Simulation summary

Task: estimate the r²SCAN result for the (101̄0) facet of Sc₂PdGa₃ (P6₃/mmc) (film thickness 13.7 Å).
Answer: average DOS within approximately ±0.2 eV of the Fermi level 0.741 states/eV per atom

Task: estimate the GGA-PBEsol result for NbW₃CoNi₃Ge₄ (Pm).
Answer: mean atomic volume 13 Å^3/atom

Task: estimate the r2SCAN+D3(BJ) result for Pd-site vanadium (site 1 of 2) in TiAl3-type TaPd₃ (1 out of 27).
Answer: average DOS within approximately ±0.4 eV of the Fermi level 0.426 states/eV per atom, spin polarization ratio near the Fermi energy 1.78 %, total spin magnetic moment of the cell 1.677 μ_B and max. atomic spin moment ms 1.214 μ_B

Q: What does HSE give for LaMn₃Ge₂ (P6₃/mmc)?
A: The magnetic moment per atom is 1.3 μB per atom.

Task: estimate the WC result for the (100) surface of Zr2IrZn (P21/m) (10.1 Å film).
Answer: average DOS within approximately ±0.2 eV of the Fermi level 0.815 states/eV per atom

Task: estimate the r2SCAN+rVV10 result for the (010) surface of Ni2Si (Pmmn) (9.4 Å film).
Answer: average DOS within approximately ±0.2 eV of the Fermi level 0.609 states/eV per atom

Q: What does GGA-PBEsol give for Pt-site Zn in PtSi₂ (Fm3̄m) (1 out of 16)?
A: The average DOS within approximately ±0.4 eV of the Fermi level is 0.349 states/eV per atom.

Task: estimate the GGA-PBEsol result for Si-site Sb in a sheet of SiTe₂ (1 out of 8).
Answer: workfunction 4.7 eV